Simulation summary

Compound  Symmetry  Case  Theory  Remark  Result
HfZrTiN3  P3m1, trigonal  ε_biax = +0.75% in the (0001) plane  PET-OMat-S (machine-learned potential)  -  energy relative to the unstrained cell 1.617 meV/atom; mean in-plane stress, positive in tension 3.087 GPa
Ti2Co2NiSi4  P3m1, trigonal  (11-20) plane strained biaxially by +1.5%, remaining dimensions unchanged  PBEsol  doubtful  energy relative to the unstrained cell 6.440 meV/atom
Co3Pd2Ni3  Pm, monoclinic  ε_biax = -2% in the (001) plane  MACE-MPA-0 (machine-learned potential)  -  energy relative to the unstrained cell 12.64 meV/atom; mean in-plane stress, positive in tension -8.744 GPa
WMoO6  -  sheet, -1.5% biaxial strain in its plane  RPBE  -  energy relative to the unstrained cell 4.305 meV/atom; mean in-plane stress, positive in tension -2.660 N/m
wurtzite BN  -  ε_biax = +2% in the (11-20) plane  PET-OMat-S (machine-learned potential)  -  energy relative to the unstrained cell 13.91 meV/atom; mean in-plane stress, positive in tension 18.01 GPa
ordered MgS0.25Te0.75  P-4m2, tetragonal  ε_biax = +1.5% in the (001) plane  optB88-vdW  -  energy relative to the unstrained cell 1.609 meV/atom; mean in-plane stress, positive in tension 0.539 GPa
GaAl4P3As2  Imm2, orthorhombic  (001) plane strained biaxially by +3%, remaining dimensions unchanged  CHGNet 0.3.0 (machine-learned potential)  -  energy relative to the unstrained cell 15.19 meV/atom; mean in-plane stress, positive in tension 3.549 GPa
ordered Ga0.5Al0.5N  Pmn21, orthorhombic  under uniaxial strain of +2.4% in the [100] direction, other dimensions fixed  PET-OMat-S (machine-learned potential)  -  energy relative to the unstrained cell 6.689 meV/atom; uniaxial stress, positive in tension 7.844 GPa
Pd6SiGe2  P3, trigonal  ε_biax = +1.6% in the (0001) plane  PBE  doubtful  energy relative to the unstrained cell 1.706 meV/atom
beta-Y2Si2O7  -  ε_biax = -0.8% in the (100) plane  PBE  -  energy relative to the unstrained cell 1.174 meV/atom; mean in-plane stress, positive in tension -1.546 GPa
Ni4AgCuSn2  R-3m  +0.8% uniaxial strain along [1-100]  PET-OMat-S (machine-learned potential)  -  energy relative to the unstrained cell -0.004 meV/atom; uniaxial stress, positive in tension -0.015 GPa
3C-SiC  -  [001]–[110] shear strain: +4.5%  LDA  -  energy relative to the unstrained cell 16.15 meV/atom; shear stress 11.34 GPa
WMo2Si6  C222  +1.6% uniaxial strain along [010]  PET-OMAD-S+D3(BJ) (machine-learned potential)  -  energy relative to the unstrained cell 3.793 meV/atom; uniaxial stress, positive in tension 5.726 GPa
Co10NiCu  P3m1, trigonal  ε_biax = -0.8% in the (0001) plane  MACE-MPA-0 (machine-learned potential)  -  energy relative to the unstrained cell 1.891 meV/atom; mean in-plane stress, positive in tension -3.545 GPa
MgFeCr4O8  Imm2, orthorhombic  under uniaxial strain of +1.5% in the [100] direction, other dimensions fixed  SevenNet-0 (machine-learned potential)  doubtful  energy relative to the unstrained cell 1.625 meV/atom; uniaxial stress, positive in tension 3.166 GPa
berlinite (AlPO4)  P3121, trigonal  ε_biax = +0.8% in the (0001) plane  PBEsol  -  energy relative to the unstrained cell 0.076 meV/atom; mean in-plane stress, positive in tension 0.524 GPa